At the r2SCAN+U level, SrBiMnFeO$_6$ [R3] shows a volume of 11.7 Å³ per atom.

At the r²SCAN level, HfZrN2 [P63/mmc] (no spin) shows a volume of 11.9 Å³ per atom.

At the r2SCAN+U level, SrMnHf$_2$O$_6$ [Pmc2$_1$] shows a formation energy of -3.39 eV per atom.

At the r²SCAN level, NaLiSi$_2$O$_5$ [Pc] shows a magnetic moment of 0.00 μB per atom.

According to HSE, BaSnH3 [C2/m] has a formation energy of -0.29 eV per atom.

According to r²SCAN, FeCoP$_3$Se [P-1] has a density of 5.77 g/cm³, an energy above competing phases of 50 meV/atom and a cohesive energy of 4.11 eV/atom.

According to r²SCAN, Y$_3$Ni$_2$Ge$_3$Si [P-62m] has a density of 6.10 g/cm³, an energy above competing phases of 43 meV/atom, a cohesive energy of 5.05 eV/atom and a states at Fermi level of 0.35 per eV per atom.

At the GGA-PBE level, Cu$_3$AsS$_4$ [I-42m] shows a magnetic moment of 0.00 μB per atom.

According to r2SCAN+U, Na$_2$NiRhO$_6$ [R3] has a theoretical least direct gap of 0.64 eV.

At the HSE level, Li$_6$TaNbS$_8$ [F-43m] shows a theoretical least direct gap of 3.91 eV.

According to r2SCAN+rVV10, Ba2ZnSb2 [Ibam] has an energy to give off solid Sb of 1.27 eV per Sb atom.

At the r²SCAN level, Li2CdGe [P63/mmc] shows a shear modulus of 28.9 GPa and a Young's modulus of 70 GPa.

At the r2SCAN+rVV10 level, Ge$_2$W$_5$As$_2$Te$_{10}$ [P-6m2] (element: As) shows a field gradient Vzz at As of -4.76 10²¹ V/m², an asymmetry η of the gradient at As of 0.00, a quadrupole coupling of ⁷⁵As of 35.8 MHz and a quadrupole resonance frequency of ⁷⁵As of 17.9 MHz.

At the r2SCAN+rVV10 level, Tl$_2$CuFeF$_6$ [Fm-3m] shows a largest atomic moment of 3.90 μB, a magnetisation of 0.41 T and a lead of parallel spins over the best other order of 1465 meV per magnetic atom.

At the r²SCAN level, Li$_4$GeO$_3$(O$_2$) [Pm] shows a volume of 8.4 Å³ per atom.

According to r²SCAN, Cu2Ni3SnS6 [P1] has a volume of 18.3 Å³ per atom.

According to r2SCAN+rVV10, NbKrBr5 [P-1] (no spin) has a density of 4.21 g/cm³ and a cohesive energy of 2.90 eV/atom.

At the a learned potential, which relaxed it where DFT didn't level, Y$_2$Pt$_5$In$_4$ [P-3m1] shows a volume, as a learned potential alone relaxes it of 20.31 Å³ per atom, a formation energy, as a learned potential alone relaxes it of -0.828 eV per atom and an energy above rivals, as a learned potential alone relaxes it of 53 meV per atom.

According to r²SCAN, YCo$_3$B$_2$ [P6/mmm] has a formation energy of -0.40 eV per atom.

According to r2SCAN+rVV10, AgTaCl7 [P-1] has a volume of 27.1 Å³ per atom.

According to r²SCAN, Ba$_2$CuPdO$_4$ [P2$_1$/m] has a magnetic moment of 0.00 μB per atom.

At the r²SCAN level, 6H-CaAlSi [P6$_3$/mmc] shows a density of 2.36 g/cm³, an energy above competing phases of -2 meV/atom, a cohesive energy of 3.89 eV/atom and a states at Fermi level of 0.32 per eV per atom.

According to r²SCAN, EuPdAs [P63/mmc] has a density of 8.33 g/cm³, an energy above competing phases of -69 meV/atom, a cohesive energy of 4.21 eV/atom and a states at Fermi level of 1.29 per eV per atom.

According to evGW0, Ca(HSO$_4$)$_2$·2H$_2$O [P-1] has a theoretical band gap of 10.08 eV.